Simulation summary

Q: What does HSE06-D3(BJ)//r2SCAN+rVV10 give for fluorinated (0001)-oriented alpha-phase Al<sub>2</sub>O<sub>3</sub>, fluorine areal density 15.3×10¹⁴ cm⁻² (1.37 nm² cell)?
A: The valence band maximum of the slab relative to vacuum is -10.19 eV and the conduction band edge position of the slab vs. vacuum is -1.50 eV.

Q: What does HISS + one-dimensional multiphonon theory with HSE06 coupling give for a Br<sub>O</sub> center in monoclinic hafnium dioxide (on the O site with 3 Hf neighbours at a mean 2.08 Å, net spin 0 μB at charge +3 and 1 μB at charge +2) (remark: it has rearranged away from the named sites; a lower electronic state was found; one charge is never the lowest (negative U); the host also self-traps holes; the repulsion is overstated; such values missed their lab check badly, and real capture can be far faster)?
A: The direct multiphonon-emission cross section for valence-band hole capture at room temperature, q = +2 is 1.8e-21 cm².

Q: What does rev-vdW-DF2//r2SCAN+rVV10 give for the reaction O-Ru(EtCp)* + H2O → O-Ru(OH)* + EtCpH (co-reactant's ligand exchange; following O-H* + Ru(EtCp)(dmpd) → O-Ru(EtCp)* + Hdmpd; the grafted Ru is bonded to one O and one OH of the surface; dmpd = 2,4-dimethylpentadienyl) on α-cristobalite SiO<sub>2</sub>(101) with single silanols (one OH per surface Si) at 4.9 per nm² (1.63 nm² cell) (remark: r2SCAN+rVV10 missed its lab check on barriers; a lower path may exist; a spin crossing wasn't calculated)?
A: The transition-state energy relative to the adsorbed state is 0.94 eV, the saddle-point energy relative to the separated reactants is 0.07 eV, the reverse activation barrier with an intermediate as starting state is 0.31 eV and the overall reaction barrier, maximum energy rise from any state to a subsequent state, including product desorption is 3.96 eV.

Task: estimate the r2SCAN+rVV10 result for Al-doped monoclinic Hf<sub>0.5</sub>Zr<sub>0.5</sub>O<sub>2</sub> (P21/c) with Al on 6.25% of cation sites and charge-compensating vacancies on 1.56% of O sites (clamped to the polar phase's (111) plane at -1% biaxial strain, in its own lowest orientation, one quasi-random Hf15Zr15Al2O63 cell) (remark: not checked against measurements; the monoclinic phase is strongly distorted).
Answer: short lattice constant of the pseudocubic cell 5.048 Å, median of the three pseudocubic lattice parameters 5.127 Å and pseudocubic long-axis length 5.330 Å

Task: estimate the ωB97M-V//ωB97X-D3(BJ) result for the polar dissociation of an isolated AsH(SiH<sub>3</sub>) molecule by electron impact to isomerized As(SiH<sub>3</sub>)⁺ and H⁻ (remark: not checked against measurements).
Answer: thermochemical threshold E<sub>th</sub>(0 K) 10.38 eV

Task: estimate the ωB97M-V//ωB97X-D3(BJ) result for the gas-phase dissociative ionization e⁻ + SnF4(C2H4) → SnF4⁺ + C2H4 + 2 e⁻ (remark: not checked against measurements).
Answer: thermochemical threshold E<sub>th</sub>(0 K) 14.39 eV

Task: estimate the HSE06 on r2SCAN+rVV10 geometries result for rocksalt-structured ZnO with substitutional Mg at a cation fraction of 33.3% (stress-free, one quasi-random Zn32Mg16O48 cell) (remark: the same calculation in r2SCAN+rVV10 missed its lab check).
Answer: energy relative to the wurtzite phase 116.6 meV per formula unit

Task: estimate the RPBE ΔSCF on r2SCAN+rVV10 geometries result for a Si atom (bonded to 2 F, and to 2 Ru of the surface) of intact adsorbed SiF2 on clean (110) surface of RuAl (coverage 1.00 per nm²) (remark: its lab check passed, but had no case like this).
Answer: binding energy of the Si 2p3/2 photoemission line (zero at the Fermi level, calibrated using one measured line) 100.32 eV